Computed values

NaLa(O2)2 [P-1] was studied in r2SCAN, where its total magnetic moment per atom equals 0.00 μB/atom.

Within r2SCAN, LiY2AsO6(011) [P21/c] is found to have a specific surface energy of 1.33 J m-2.

Within r2SCAN, the (10-11) surface of Hg [R-3m] is found to have a WF of 4.10 eV. Experimentally, Hg (solid, R-3m) has a work function of 4.43 eV (polycrystal, 173 K).

Within r2SCAN, the (010) surface of Ba12Sr4Ca7Mo8O45(BO3) [P1] (remark: perhaps lowered by a distortion) is found to have a specific surface energy of 1.01 J m-2.

A dilute Sm solute in AgAu2 [Immm] was studied in r2SCAN, where its solution energy of Sm on the Ag site equals -2.08 eV, its heat of solution of samarium on the silver sublattice at the solubility limit equals 1.02 eV, its misfit volume of substitutional samarium on the silver sublattice equals 11.8 Å3 and its Sm–vacancy binding energy for Sm on the Ag site equals 0.35 eV.

Ni8Pd [I4/mmm] was studied in r2SCAN, where its largest site-resolved magnetic moment equals 0.86 μB, its μ0M equals 0.75 T, its magnitude of the spin polarization at the Fermi level equals 76 % and its min(E_non-FM) − EFM equals 79 meV per magnetic atom.

The (11-20) surface of Al3BC [P63cm] was studied in r2SCAN, where its specific surface energy equals 1.69 J m-2.

Within r2SCAN, FeAlCrO4 [P4122] is found to have a largest site-resolved magnetic moment of 3.26 μB, a μ0M of 0.17 T and a min(E_non-FM) − EFM of -46 meV per magnetic atom.

Within r2SCAN, Ta3NbN4 [P-62m] is found to have a ΔHf of -1.36 eV per atom.

BeZnSn2As4 [I-4] (put: acceptor, on: cation, density: saturated, kelvin: 300, level: hse06-edges) was studied in py-sc-fermi, on r2SCAN's energies with HSE06's band edges (remark: or more), where its log10 of the dissolved acceptor concentration in cm⁻³ equals 20.7.

W4GeSi5 [Pmma] was studied in r2SCAN, where its ΔHf equals -0.20 eV per atom.

Sc3Ti3N5(13-3) [C2/m] was studied in PBEsol, where its WF equals 3.02 eV.

Within r2SCAN+rVV10, Sn3GeS8(0001) [P-3m1] is found to have an ionisation potential from a semi-local functional of 6.91 eV and a semilocal EA of 5.53 eV.

Interstitial He (He_{i}) in Sc6Ni15Si7 [R-3m] was studied in r2SCAN, where its binding energy of an extra helium atom to the host lattice equals -1.70 eV, its relaxation volume Ω_rel of an interstitial helium atom equals 2.5 Å3 and its Δμ_tot of the cell upon incorporation of a single He atom equals 0.00 μB.

Within r2SCAN+rVV10, LuHfO3Br [P21/c] is found to have an EST (hole) of 0.44 eV and a position of the hole polaron level relative to the valence band edge of 1.48 eV.

Within r2SCAN, Mg2NiRh [Fm-3m] is found to have a ΔHf of -0.32 eV per atom.